r2SCAN molecular dynamics run on rearranged form of amorphous HfO2 with F, then modified (O replaced by 2 F: 5.0 per nm²), recoil ejection of HfF5 from the surface, kick along the outward normal to the group HfF5 as a whole with ligands that it shared with its neighbours, which has 2 Hf-F and 4 F-Hf bonds to the surface and whose Hf lies 1.82 Å below the highest atom, 1.19 nm² cell at 0 K, one trajectory after a recoil of 7.741 eV, the departing fragment being the kicked atoms with any ligands that hung on them, less any that have broken away (remark: may be off, as the trajectory didn't conserve energy well; a learned potential made the glass) finished: height gained by the departing fragment at t = 23.04 fs = 0.51 angstrom, height gained by the departing fragment at t = 53.04 fs = 1.02 angstrom, height gained by the departing fragment at t = 89.04 fs = 1.51 angstrom, height gained by the departing fragment at t = 140.04 fs = 2.02 angstrom, height gained by the departing fragment at t = 212.04 fs = 2.50 angstrom, height gained by the departing fragment at t = 314.03 fs = 3.01 angstrom